First-principles data

A (001)-oriented surface of C2H6ON2 (P21/c) was studied in r2SCAN+rVV10, where its ionization potential equals 5.70 eV.
Within r2SCAN+rVV10, the (102) surface of CuBe2InTe4 (I-42m) is found to have an ionization potential of 5.07 eV.
Within r2SCAN+U, a (01-12)-oriented surface of Mg3Mn3O16V4 (R32) is found to have an ionization potential of 6.54 eV.
A (10-2)-oriented surface of Ba4Ca4F19H5Sr4 (C2) was studied in r2SCAN, where its ionization potential equals 4.97 eV.
A (010)-oriented surface of Ba3C6Sr (P-1) was studied in r2SCAN+rVV10, where its ionization potential equals 1.45 eV.
A (110)-oriented surface of gasparite-(La) (lanthanum arsenate) was studied in r2SCAN, where its ionization potential equals 7.40 eV.
A (110)-oriented surface of YSF (yttrium sulfide fluoride) (P213) was studied in r2SCAN+rVV10, where its ionization potential equals 6.08 eV.
Within r2SCAN, a (110)-oriented surface of plattnerite (lead(IV) oxide) is found to have an ionization potential of 7.79 eV.
A (010)-oriented surface of VO(AsO4) (vanadyl arsenate) (P21/c) was studied in r2SCAN+rVV10, where its ionization potential equals 7.89 eV.
Within r2SCAN, a (110)-oriented surface of pyrochlore lutetium pyrogermanate is found to have an ionization potential of 6.15 eV.
Within r2SCAN+rVV10, the (130) surface of Mg4HgS5 (I4/m) is found to have an ionization potential of 5.31 eV.
A (100)-oriented surface of Cu6HfSe4Te4W (F-43m) was studied in r2SCAN, where its ionization potential equals 4.61 eV.
A (100)-oriented surface of BiBO3 (bismuth orthoborate) (P213) was studied in r2SCAN, where its ionization potential equals 6.23 eV.
A (110)-oriented surface of O7Pt2Sc2 (Fd-3m) was studied in r2SCAN, where its ionization potential equals 5.93 eV.
Within r2SCAN, the (100) surface of LiMgAlNb6O11 (P21/m) is found to have an ionization potential of 4.27 eV.
Within r2SCAN, a (001)-oriented surface of Ge2Sn (Imma) is found to have an ionization potential of 4.39 eV.